First-principles data

With HSE06 on r2SCAN geometries, we obtain for an O atom (bonded to 2 In and 1 Zn; 3.09 Å from the defect) at interstitial H (charge -1; as H on metal; nearest metals In at 1.9 Å, In at 1.9 Å, Ga at 2.7 Å, Zn at 3.0 Å and Zn at 3.0 Å) in amorphous In-Ga-Zn oxide (In:Ga:Zn = 3:1:1) (remark: such values missed their lab check; a learned potential made the glass; usually not the lowest form at this charge; includes a lasting rearrangement of the glass) a ¹⁷O C_Q of 2.48 MHz.

Calculations on a freestanding ZrO2 membrane with (101) faces and 8 cation layers, derived from the polar oIII polymorph (Pca2_1) (P along [001], double-sided H2O adsorption (1 per face) with 1 H⁺ removed at P+ and re-adsorbed at P−, all per 37 Å² cell) with r2SCAN+rVV10 (remark: not checked against measurements) yield an average Bader charge on the cations of cation plane 1, counting from the surface with positive polarization charge of 2.62 e, an average Bader charge on the cations of cation plane 2, counting from the surface with positive polarization charge of 2.66 e, an average Bader charge on the cations of cation plane 3, counting from the surface with positive polarization charge of 2.68 e, an average Bader charge on the cations of cation plane 4, counting from the surface with positive polarization charge of 2.68 e, an average Bader charge on the cations of cation plane 5, counting from the surface with positive polarization charge of 2.68 e and an average Bader charge on the cations of cation plane 6, counting from the surface with positive polarization charge of 2.68 e.

Calculations on a Si dangling bond (backed by three Si, a centre of the Pb family) near the interface of HfO2/SiO2 on Si(110) (0.8 Å into the Si from interface 1, the upper (110) face of Si against SiO2) with HISS (remark: one site in one model; shallow levels aren't counted) yield a stable defect charge at E_F − E_V = 0, with E_V that of Si of 1 e and a charge state of lowest formation energy at the Si conduction band minimum of -1 e.

Calculations on Sr-doped polar orthorhombic Hf0.5Zr0.5O2 (Pca2₁) with Sr on 3.12% of cation sites and charge-compensating vacancies on 1.56% of O sites (one Zr16Hf15SrO63 quasi-random supercell as a single-domain (111) film, equibiaxial strain of +3%, Voigt axes set with 1 on the long axis and 3 on the polarization vector counted from the fluorite structure) with PBEsol (remark: not checked against measurements) yield a C11 of 222 GPa, a C22 of 337 GPa, a C33 of 342 GPa, a C23 of 101 GPa, a C13 of 60 GPa and a C12 of 83 GPa.

Calculations on gaseous IF (name: iodine monofluoride) with B2GP-PLYP-D3(BJ)//ωB97X-D3(BJ) (remark: not checked against measurements) yield a VIE of 10.40 eV, an AIE of 10.37 eV, an EA_vert of 1.18 eV, an electron affinity (adiabatic) of 2.14 eV and a negative-ion vertical detachment energy of 3.12 eV.

With LAK, we obtain for Zr5Sn3Se in P63/mcm (cell and coordinates from the r²SCAN meta-GGA) a (ρ₀λ)_a, constant mean free path of 48.3 ×10⁻¹⁶ Ω m², a ρλ along the c axis at constant λ of 22.6 ×10⁻¹⁶ Ω m² and a resistivity scaling figure of merit ρλ (constant-λ approximation, from orientation-averaged σ) of 35.0 ×10⁻¹⁶ Ω m².

Calculations on P substituting for F in calcium fluoride (CaF2) in Fm-3m with r2SCAN yield a number of unpaired electrons per defect of charge +6 of 0.0, a number of unpaired electrons per defect of charge +4 of 0.0, a number of unpaired electrons per defect of charge +2 of 0.0, a number of unpaired electrons per defect of charge +1 of 1, a number of unpaired electrons per defect of charge 0 of 0.0 and a number of unpaired electrons per defect of charge -1 of 1.

Calculations on the aqueous oxidation of the Ge-Si bond of GeH-Si at a corner of a ten-atom cage cut from silicon and capped with H, as on a (111) face, with Si elsewhere (a cluster model of SiGe) by HO2⁻ (3 extra explicit H2O, [etchant] = 1 M, multistep oxidation pathway) with r2SCAN-D4/SMD//B3LYP-D4 (remark: this method missed its lab check) yield a Gibbs energy change ΔG for forming the prereaction complex from the separated reactants at 25 °C of 27.4 kJ/mol, a Gibbs free energy of the first transition state (Si-O bond formation) relative to the separated reactants at 25 °C of 41.3 kJ/mol, a ΔG(INT) vs. separated reactants (bond intact, 25 °C) of 6.0 kJ/mol, a Gibbs energy of the second transition state relative to the separated reactants (Ge-O forms, Ge-Si breaks and O-O breaks, 25 °C) of 10.3 kJ/mol and a ΔG(separated reactants → product complex) at 25 °C of -382.3 kJ/mol.

Calculations on C replacing O in the W(110) / a-Al2O3 / W(110) stack with 6.2 O atoms per nm² in excess (1.2 Å from the outermost electrode layer at interface 1, site with 1 Al + 3 W nearest neighbours, areal density 8.8×10¹³ cm⁻²) with PBEsol (remark: one site in one model) yield a Bader electron transfer from the defect to the electrode of -0.28 and a Bader charge on C of -1.69 e.

With rev-vdW-DF2, we obtain for the reaction Al(CH3CH(CH2)CH3)Cl* → AlCl* + CH3CH(CH2)CH3* on Al/Co-terminated CoAl(110) (remark: this method puts whole depositions too far uphill) a reaction energy with each species adsorbed separately of -0.19 eV.

Calculations on an interstitial S atom inside a free-standing 2H-WS2 monolayer at +2% biaxial strain with r2SCAN+rVV10 (remark: the carrier is lower when delocalised; the same atoms are lower as another defect; one charge is never the lowest in HSE06 (negative U); an unsure charge correction; such values missed their lab check) yield a (-/2-) defect level above the top of the valence band of 1.96 eV, a (-/2-) defect level below the bottom of the conduction band of -0.49 eV and a (-1/-2) transition level referenced to vacuum of -3.85 eV.

Calculations on the third intermediate in the aqueous cleavage of the Si-N bond of Si(OH)3-NHSi(CH3)3 (a cluster model of SiCN) by F⁻ (3 further explicit waters, etchant at 1 mol/L, associative path; at this point: adduct) with B3LYP-D4/C-PCM yield a Si-N bond distance (bond to the leaving group) of 2.026 Å, a Si–F bond distance (new bond) of 1.750 Å and an angle of the new bond relative to the bond to the leaving group of 172 deg.